We ran RPBE on an Ar-for-Co substitution (Ar$_{\mathrm{Co}}$) in CoSi (cobalt silicide) [#198] (remark: not checked against measurements) and found that its formation energy relative to that of Ar's most stable site (extreme Co-rich limit, where a native defect costs no energy) is 2.88 eV, its formation energy relative to that of Ar's most stable site (extreme Si-rich limit, where a native defect costs no energy) is 0.00 eV and its formation energy relative to that of Ar's most stable site (chemical potentials midway between their two extremes) is 1.15 eV.
We ran RPBE on an Ar-for-Si substitution (Ar$_{\mathrm{Si}}$) in MoSi$_2$ (molybdenum silicide) [#139] (remark: not checked against measurements) and found that its formation energy relative to that of Ar's most stable site (extreme Mo-rich limit, where a native defect costs no energy) is 0.00 eV, its formation energy relative to that of Ar's most stable site (extreme Si-rich limit, where a native defect costs no energy) is 2.00 eV and its formation energy relative to that of Ar's most stable site (chemical potentials midway between their two extremes) is 0.00 eV.